First-principles data

Q: What does HSE06 on r2SCAN+rVV10 geometries give for zinc-blende-type Al0.67Sc0.33N alloyed with Mg and Ti at cation fractions of 4.17% and 4.17%, respectively (zero stress, one Al28Sc16Ti2Mg2N48 special quasirandom structure (SQS)) (remark: this method missed its lab check)?
A: The calculated energy gap (counting any defect levels) is 3.60 eV.

Task: estimate the HSE06 on r2SCAN+rVV10 geometries result for Ba/Mo-codoped ZrO2 in the antipolar Pbca phase, 3.12 cation% Ba and 3.12 cation% Mo (zero stress, one Zr30BaMoO64 special quasirandom structure (SQS)) (remark: not checked against measurements).
Answer: calculated energy gap (counting any defect levels) 2.80 eV

Q: What does HSE06 on r2SCAN+rVV10 geometries give for polar orthorhombic (Pca21) Hf0.5Zr0.5O2 with Ce on 12.5% of the cation sites (film orientation (111), -2% biaxial strain, single quasi-random Hf14Zr14Ce4O64 supercell, lowest unconstrained path located for switching 32 formula units)?
A: The calculated energy gap (at the transition state) is 4.01 eV.

Task: estimate the HSE06 on r2SCAN+rVV10 geometries result for wurtzite GaN with In on 16.7% of the cation sites ((0001) film at +2% biaxial strain, one quasi-random Ga40In8N48 cell, lowest unconstrained path found for polarization reversal in 48 formula units).
Answer: calculated energy gap (at the transition state) 2.37 eV

Q: What does HSE06 on r2SCAN+rVV10 geometries give for polar orthorhombic (Pca21) ZrO2 with Al on 12.5% of the cation sites and compensating vacancies on 3.12% of the O sites (clamped to the polar phase's (001) plane at +2% biaxial strain, in its own lowest orientation, one quasi-random Zr28Al4O62 cell) (remark: not checked against measurements; the best-oriented polar phase is strongly distorted)?
A: The calculated energy gap (counting any defect levels) is 5.37 eV.

Q: What does r2SCAN+rVV10 give for t-phase ZrO2 (space group P42/nmc) with 12.5 cation% Ti (epitaxial constraint: polar phase (001), biaxial strain 0%, orientation of lowest energy for this phase, 1 SQS, Zr28Ti4O64) (remark: not checked against measurements)?
A: The calculated energy gap (counting any defect levels) is 3.60 eV.

Task: estimate the DFT-r2SCAN result for monoclinic (P21/c) HfO2 with La on 6.25% of the cation sites and compensating vacancies on 1.56% of the O sites (clamped to the polar phase's (111) plane at +3% biaxial strain, in its own lowest orientation, one quasi-random Hf30La2O63 cell) (remark: not checked against measurements).
Answer: calculated energy gap (counting any defect levels) 4.18 eV

Task: estimate the HSE06 on r2SCAN+rVV10 geometries result for Y-doped, O-deficient tetragonal HfO2 (P42/nmc) with Y on 6.25% of cation sites and compensating vacancies on 1.56% of O sites (epitaxial constraint: polar phase (001), biaxial strain +2%, orientation of lowest energy for this phase, 1 SQS, Hf30Y2O63) (remark: not checked against measurements; the tetragonal cell is distorted, and is tetragonal only on average).
Answer: calculated energy gap (counting any defect levels) 6.02 eV

Q: What does DD-PBE0 on r2SCAN+rVV10 geometries give for Ruddlesden-Popper Sr4Zr3O10 ((001) film at 0% biaxial strain, space group P21/c) (remark: not checked against measurements; the Ruddlesden-Popper cell can't hold tilts that may lower it)?
A: The calculated energy gap is 5.88 eV.

Q: What does HSE06 on r2SCAN+rVV10 geometries give for polar orthorhombic (Pca21) ZrO2 with Be on 3.12% of the cation sites and compensating vacancies on 1.56% of the O sites ((111) film at -2% biaxial strain, one quasi-random Zr31BeO63 cell) (remark: not checked against measurements)?
A: The calculated energy gap (counting any defect levels) is 5.09 eV.

Q: What does HSE06 on r2SCAN+rVV10 geometries give for monoclinic ZrO2, space group P21/c, with Ga on 6.25% and V on 6.25% of cation sites (zero stress, one Zr28Ga2V2O64 special quasirandom structure (SQS)) (remark: not checked against measurements)?
A: The calculated energy gap (counting any defect levels) is 3.46 eV.

Task: estimate the HSE06 on r2SCAN+rVV10 geometries result for (Mg, Ti) co-doped layered hexagonal AlN with 8.33% Mg and 8.33% Ti on the cation sites, layers held flat (epitaxial constraint: wurtzite-phase (0001), biaxial strain -2%, single quasirandom configuration, Al40Mg4Ti4N48) (remark: this method missed its lab check).
Answer: calculated energy gap (counting any defect levels) 2.29 eV

Q: What does DFT-r2SCAN give for layered hexagonal (held flat) AlN with Mg on 12.5% of the cation sites and Hf on 12.5% of the cation sites, with the dopants filling adjacent basal planes in turn (Al36Mg6Hf6N48 periodic cell, no epitaxial constraint, relaxed lattice) (remark: the same calculation in HSE06 missed its lab check)?
A: The calculated energy gap (counting any defect levels) is 3.11 eV.

Q: What does DFT (LDA) give for Ce-doped rocksalt Zn0.67Mg0.33O with Ce on 2.08% of cation sites and charge-compensating cation vacancies on 2.08% (zero stress, one Zn30Mg16CeO48 special quasirandom structure (SQS)) (remark: the same calculation in HSE06 missed its lab check)?
A: The calculated energy gap (counting any defect levels) is 1.41 eV.

Task: estimate the HSE06 on r2SCAN+rVV10 geometries result for NaCl-type AlN with 8.33% Sr and 8.33% Si substitution on the cation sublattice (zero stress, one Al40Sr4Si4N48 special quasirandom structure (SQS)) (remark: this method missed its lab check).
Answer: calculated energy gap (counting any defect levels) 4.44 eV

Q: What does HSE06 on r2SCAN+rVV10 geometries give for (Ga, Lu) co-doped layered hexagonal AlN with 12.5% Ga and 12.5% Lu on the cation sites, layers held flat (zero stress, one Al36Ga6Lu6N48 special quasirandom structure (SQS)) (remark: this method missed its lab check)?
A: The calculated energy gap (counting any defect levels) is 3.73 eV.

Q: What does DD-PBE0 on r2SCAN+rVV10 geometries give for NaCl-type CaO with 4 Mg substituted for Ca per 16 formula units (Cm (No. 8), one SQS, σij = 0) (remark: not checked against measurements)?
A: The calculated energy gap is 6.62 eV.

Q: What does HSE06 on r2SCAN+rVV10 geometries give for zinc blende AlN with Be on 25% of the cation sites and Sn on 25% of the cation sites (stress-free, one quasi-random Al24Be12Sn12N48 cell) (remark: this method missed its lab check)?
A: The calculated energy gap (counting any defect levels) is 2.83 eV.

Task: estimate the HSE06 on r2SCAN+rVV10 geometries result for ferroelectric orthorhombic (Pca2_1) ZrO2 with 1.56% uncompensated oxygen vacancies (per O site) ((111) film, biaxial strain of +2%, Zr32O63 cell, uniform switching where the spacer layers take over the polar role and vice versa).
Answer: calculated energy gap (at the transition state) 2.24 eV

Task: estimate the HSE06 on r2SCAN+rVV10 geometries result for polar orthorhombic (Pca21) HfO2 with Ce on 12.5% of the cation sites (film orientation (111), -2% biaxial strain, single quasi-random Hf28Ce4O64 supercell, lowest unconstrained path located for switching 32 formula units) (remark: the saddle is unconfirmed).
Answer: calculated energy gap (at the transition state) 4.02 eV

Q: What does DFT-r2SCAN give for the P21/c monoclinic phase of Hf0.75Zr0.25O2 with Y dopants at 12.5% of cation sites and charge-neutralizing O vacancies at 3.12% of sites (zero stress, one Hf21Zr7Y4O62 special quasirandom structure (SQS)) (remark: not checked against measurements)?
A: The calculated energy gap (counting any defect levels) is 4.07 eV.

Task: estimate the DFT (LDA) result for antipolar orthorhombic (Pbca) HfO2 with Sc on 6.25% of the cation sites and compensating vacancies on 1.56% of the O sites (clamped to the polar phase's (111) plane at -1% biaxial strain, in its own lowest orientation, one quasi-random Hf30Sc2O63 cell) (remark: not checked against measurements).
Answer: calculated energy gap (counting any defect levels) 3.56 eV

Q: What does HSE06 on r2SCAN+rVV10 geometries give for rock salt ZnS with Cd on 41.7% of the cation sites (stress-free, one quasi-random Zn28Cd20S48 cell) (remark: this method missed its lab check)?
A: The calculated energy gap (counting any defect levels) is 2.07 eV.

Q: What does HSE06 on r2SCAN+rVV10 geometries give for polar orthorhombic HfO2 (space group 29) with cation-site Er at 6.25% and compensating O vacancies on 1.56% of the O sublattice (film orientation (001), biaxial strain -2%, one Hf30Er2O63 SQS, switching path: uniform, via tetragonal) (remark: 4f levels left out)?
A: The calculated energy gap (at the transition state) is 5.45 eV.

Task: estimate the HSE06 on r2SCAN+rVV10 geometries result for NaCl-type GaN with 8.33% Be and 8.33% Sn substitution on the cation sublattice (zero stress, one Ga40Be4Sn4N48 special quasirandom structure (SQS)) (remark: this method missed its lab check).
Answer: calculated energy gap (counting any defect levels) 2.23 eV

Q: What does DFT-PBEsol give for perovskite CaTiO3 with 2 Er for Ti and 1 O vacancy in 8 formula units (lowest arrangement found, stress-free, space group P1) (remark: not checked against measurements; 4f levels left out)?
A: The calculated energy gap is 3.14 eV.

Q: What does DFT-PBEsol give for perovskite (CaTiO3)_8 containing 1 Ti-site Zn and 2 Ca-site La (lowest-energy configuration found, zero stress, space group P1) (remark: not checked against measurements)?
A: The calculated energy gap is 1.76 eV.

Task: estimate the HSE06 on r2SCAN+rVV10 geometries result for polar orthorhombic ZrO2 (space group 29) with cation-site Lu at 6.25% and compensating O vacancies on 1.56% of the O sublattice (film orientation (111), biaxial strain -2%, one Zr30Lu2O63 SQS, switching path: uniform, via tetragonal).
Answer: calculated energy gap (at the transition state) 5.21 eV

Task: estimate the r2SCAN+rVV10 result for layered hexagonal (held flat) AlN with Y on 16.7% of the cation sites, with the dopants confined to every second basal plane (stress-free, Al40Y8N48 cell) (remark: the same calculation in HSE06 missed its lab check).
Answer: calculated energy gap (counting any defect levels) 2.52 eV

Q: What does HSE06 on r2SCAN+rVV10 geometries give for polar orthorhombic Hf0.5Zr0.5O2 (space group 29) with cation-site Sr at 6.25% and compensating O vacancies on 3.12% of the O sublattice (epitaxial constraint: polar phase (001), biaxial strain +2%, orientation of lowest energy for this phase, 1 SQS, Hf15Zr15Sr2O62) (remark: not checked against measurements)?
A: The calculated energy gap (counting any defect levels) is 5.12 eV.

Task: estimate the HSE06 on r2SCAN+rVV10 geometries result for a parallel bilayer of H-WTe2 on SnS2 in AbC AbA stacking (stacking written from the bottom layer up, anion sites capitalized, lattice mismatch fully accommodated by strain) (remark: not checked against measurements).
Answer: calculated energy gap 0.29 eV

Task: estimate the r2SCAN+rVV10 result for bilayer Al2Se3 in the α-In2Se3 structure with oppositely polarized layers (octahedral sides inward, AbBcA BaCcB stacking) (site order: bottom to top, uppercase = anion) (remark: not checked against measurements).
Answer: calculated energy gap 1.96 eV